{"formula": "AlIn3O6", "sg": "No. 146", "xc": "DFT-PBE", "remark": "doubtful", "hole mass (harmonic mean over directions) [m_e]": 2.962}
{"formula": "SnSe", "case": "free-standing 2D crystal", "xc": "DFT-PBEsol", "hole mass (harmonic mean over directions) [m_e]": 0.140}
{"formula": "InGaAl2O6", "sg": "Cm", "case": "+0.5% uniaxial strain along [001]", "xc": "DFT (LDA)", "hole mass (harmonic mean over directions) [m_e]": 1.061, "energy relative to the unstrained cell [meV/atom]": 0.091, "uniaxial stress, positive in tension [GPa]": 0.423}
{"formula": "ZnMgCl4", "sg": "No. 115", "case": "+2% strain applied along the [110] axis", "xc": "r2SCAN+D3(BJ)", "remark": "doubtful", "hole mass (harmonic mean over directions) [m_e]": 1.779}
{"formula": "Pb2TiSnO6", "sg": "Pmm2", "case": "+0.75% biaxial strain in the (100) plane", "xc": "revPBE", "remark": "doubtful", "hole mass (harmonic mean over directions) [m_e]": 0.658}
{"formula": "SnCO4", "sg": "No. 9", "xc": "DFT-PBEsol", "remark": "doubtful", "hole mass (harmonic mean over directions) [m_e]": 7.468}
{"formula": "Na3SbSeS3", "sg": "R3m", "xc": "mBJ", "hole mass (harmonic mean over directions) [m_e]": 1.199}
{"formula": "Ti3SrBa2O9", "sg": "No. 99", "case": "biaxial ε_∥ = -2.4%, (001) plane", "xc": "DFT-PBE", "hole mass (harmonic mean over directions) [m_e]": 1.555, "energy relative to the unstrained cell [meV/atom]": 10.73, "mean in-plane stress, positive in tension [GPa]": -4.934}
{"formula": "SnZn2SiO6", "sg": "No. 146", "case": "biaxial ε_∥ = +1%, (0001) plane", "xc": "optB88-vdW", "hole mass (harmonic mean over directions) [m_e]": 2.381}
{"formula": "WS2", "case": "free-standing 2D crystal, in-plane ε_xx = ε_yy = +0.5%", "xc": "GLLB-SC", "hole mass (harmonic mean over directions) [m_e]": 0.397}
{"formula": "Sc2YLaO6", "sg": "No. 164", "case": "[11-20]–[0001] shear strain: +5.4%", "xc": "r2SCAN+rVV10", "remark": "doubtful", "hole mass (harmonic mean over directions) [m_e]": 1.697}
{"formula": "SnSiO4", "sg": "P21/c", "case": "-2.4% biaxial strain in the (001) plane", "xc": "GLLB-SC", "hole mass (harmonic mean over directions) [m_e]": 1.725}
{"formula": "SnZrPb2O6", "sg": "No. 160", "xc": "DFT (LDA)", "hole mass (harmonic mean over directions) [m_e]": 0.819, "energy relative to the P4/mmm structure [meV/atom]": -49.58}
{"formula": "GaBNAs", "sg": "P-6m2", "xc": "PBE+D3(BJ)", "hole mass (harmonic mean over directions) [m_e]": 0.174}
{"formula": "2H-SiC", "sg": "P63mc", "case": "-0.8% biaxial strain in the (10-10) plane", "xc": "DFT-PBEsol", "hole mass (harmonic mean over directions) [m_e]": 0.739, "energy relative to the unstrained cell [meV/atom]": 2.691, "mean in-plane stress, positive in tension [GPa]": -4.540, "observed": "unstrained SiC (α, P63mc): hole mass = 1 m_e (weighted average)"}
{"formula": "InGa2N3", "sg": "P3m1", "case": "+3% biaxial strain in the (0001) plane", "xc": "DFT-PBEsol", "hole mass (harmonic mean over directions) [m_e]": 0.277, "energy relative to the unstrained cell [meV/atom]": 21.80, "mean in-plane stress, positive in tension [GPa]": 8.861}
{"formula": "ScInO3", "sg": "R3c", "case": "at 12 GPa", "xc": "AM05", "hole mass (harmonic mean over directions) [m_e]": 1.911}
{"formula": "GeAl2HfO6", "sg": "P4/mmm", "xc": "LAK", "hole mass (harmonic mean over directions) [m_e]": 2.157}
{"formula": "ZrHfGe2O8", "sg": "No. 82", "case": "biaxial ε_∥ = +1.5%, (001) plane", "xc": "DFT-PBEsol", "remark": "doubtful", "hole mass (harmonic mean over directions) [m_e]": 1.198}
{"formula": "AgNaCl2", "sg": "No. 156", "xc": "DFT (LDA)", "hole mass (harmonic mean over directions) [m_e]": 1.313}
{"formula": "ZnCd3Mg2Te6", "sg": "No. 21", "xc": "DFT-PBE", "hole mass (harmonic mean over directions) [m_e]": 0.250}
{"formula": "InSc3N4", "sg": "No. 65", "case": "+2% strain along the [001] axis, no transverse cell relaxation", "xc": "revPBE", "hole mass (harmonic mean over directions) [m_e]": 0.415}
{"formula": "GaAl3Sb2As2", "sg": "No. 35", "case": "biaxial ε_∥ = +3.6%, (001) plane", "xc": "DFT (LDA)", "remark": "doubtful: the gap is so narrow that the bands may be inverted", "hole mass (harmonic mean over directions) [m_e]": 0.104}
{"formula": "HfMgO3", "sg": "No. 140", "xc": "DFT-PBEsol", "remark": "doubtful", "hole mass (harmonic mean over directions) [m_e]": 0.738}
{"formula": "RbZn2AsS", "sg": "I-4m2", "xc": "mBJ+SOC", "hole mass (harmonic mean over directions) [m_e]": 0.377}
{"formula": "AlIn5P6", "sg": "No. 8", "xc": "DFT (r2SCAN)", "hole mass (harmonic mean over directions) [m_e]": 0.228}
{"formula": "Ga4TeSeS2", "sg": "No. 156", "xc": "PBE+D3(BJ)", "hole mass (harmonic mean over directions) [m_e]": 0.260, "shear modulus (Hill average) [GPa]": 20.02, "Young's modulus (Hill average) [GPa]": 49.48, "elastic constant C11 [GPa]": 92.68, "elastic constant C12 [GPa]": 24.12}
{"formula": "CdSn3O4", "sg": "P4mm", "xc": "rev-vdW-DF2", "hole mass (harmonic mean over directions) [m_e]": 0.907}
{"formula": "B1 RbBr", "case": "-1% strain applied along the [001] axis", "xc": "DFT-PBEsol", "hole mass (harmonic mean over directions) [m_e]": 1.336, "energy relative to the unstrained cell [meV/atom]": 0.440, "uniaxial stress, positive in tension [GPa]": -0.347}
{"formula": "AlGa5P6", "sg": "No. 21", "case": "+2.4% equibiaxial strain in (001), other strain components zero", "xc": "DFT (r2SCAN)", "hole mass (harmonic mean over directions) [m_e]": 0.254, "energy relative to the unstrained cell [meV/atom]": 14.03, "mean in-plane stress, positive in tension [GPa]": 4.381}
{"formula": "Si5GeN8", "sg": "Pm", "case": "+2% biaxial strain in the (001) plane", "xc": "GFN1-xTB (tight binding)", "hole mass (harmonic mean over directions) [m_e]": 1.834, "energy relative to the unstrained cell [meV/atom]": 8.977, "mean in-plane stress, positive in tension [GPa]": 6.151}
{"formula": "CdHgCl4", "sg": "P-4m2", "xc": "PBE+D3(BJ)", "remark": "doubtful", "hole mass (harmonic mean over directions) [m_e]": 0.946}